Task: estimate the PBE result for Cu1 O5 Se2 (C2/c, #15).
Answer: D_calc 3.87 g cm⁻³, energy above the lowest-energy combination of other phases -24 meV atom⁻¹ and cohesive energy 3.74 eV per atom

Task: estimate the rev-vdW-DF2 result for CaBi2Te4 (R-3m).
Answer: D_calc 6.58 g cm⁻³ and energy above the lowest-energy combination of other phases 25 meV atom⁻¹

Q: What does r2SCAN+rVV10 give for C15 F2 Tl2 (P1, #1)?
A: The D_calc is 4.55 g cm⁻³, the energy above the lowest-energy combination of other phases is 24 meV atom⁻¹ and the cohesive energy is 6.80 eV per atom.

Task: estimate the r2SCAN+rVV10 result for Br1 Cs1 F1 (I4/mmm, #139).
Answer: D_calc 4.31 g cm⁻³, energy above the lowest-energy combination of other phases -20 meV atom⁻¹ and cohesive energy 3.05 eV per atom

Task: estimate the r2SCAN result for Cd1 Ge1 Na2 O4 (Pc, #7).
Answer: D_calc 4.21 g cm⁻³, energy above the lowest-energy combination of other phases 0 meV atom⁻¹ and cohesive energy 4.08 eV per atom

Q: What does r2SCAN give for C18 Cu1 Lu10 Mn12 (I-43m, #217)?
A: The D_calc is 9.03 g cm⁻³, the energy above the lowest-energy combination of other phases is 12 meV atom⁻¹, the cohesive energy is 5.78 eV per atom and the electronic DOS g(EF) is 0.13 per eV per atom.

Task: estimate the r2SCAN result for Co1 Ga1 Gd1 (Pnma, #62).
Answer: D_calc 8.60 g cm⁻³, energy above the lowest-energy combination of other phases 117 meV atom⁻¹, cohesive energy 4.21 eV per atom and electronic DOS g(EF) 0.64 per eV per atom

Task: estimate the r2SCAN result for N3 Nb1 Sr2 (C2/c, #15).
Answer: D_calc 4.85 g cm⁻³, energy above the lowest-energy combination of other phases -203 meV atom⁻¹ and cohesive energy 5.36 eV per atom

Q: What does PBE give for Ba1 Ge1 Hg1 S4 (Ama2, #40)?
A: The D_calc is 4.60 g cm⁻³, the energy above the lowest-energy combination of other phases is -17 meV atom⁻¹ and the cohesive energy is 3.46 eV per atom.

Task: estimate the r2SCAN+rVV10 result for Co3 O8 Ti2 (Imm2, #44).
Answer: D_calc 4.94 g cm⁻³, energy above the lowest-energy combination of other phases 137 meV atom⁻¹ and cohesive energy 5.84 eV per atom

Task: estimate the r2SCAN+U result for Al3 Cr1 O6 (P-1, #2).
Answer: D_calc 4.31 g cm⁻³ and energy above the lowest-energy combination of other phases 13 meV atom⁻¹

Q: What does r2SCAN give for C3 K1 N3 Nb1 (P-3m1, #164)?
A: The D_calc is 2.48 g cm⁻³, the energy above the lowest-energy combination of other phases is 529 meV atom⁻¹ and the cohesive energy is 5.58 eV per atom.

Q: What does r2SCAN+rVV10 give for Te2 Tl1 (Pmmm, #47)?
A: The D_calc is 7.53 g cm⁻³, the energy above the lowest-energy combination of other phases is 37 meV atom⁻¹, the cohesive energy is 2.60 eV per atom and the electronic DOS g(EF) is 0.22 per eV per atom.

Task: estimate the r2SCAN result for Br1 F4 Na1 (I4/mcm, #140).
Answer: D_calc 3.50 g cm⁻³, energy above the lowest-energy combination of other phases -80 meV atom⁻¹ and cohesive energy 2.66 eV per atom

Q: What does r2SCAN give for Ge1 Mg1 Ru1 (Pnma, #62) (spin polarisation off)?
A: The D_calc is 6.74 g cm⁻³, the cohesive energy is 4.30 eV per atom and the electronic DOS g(EF) is 0.405 per eV per atom.

Task: estimate the r2SCAN+U result for Co2 Fe2 O11 Sr4 (P2/m, #10).
Answer: D_calc 5.48 g cm⁻³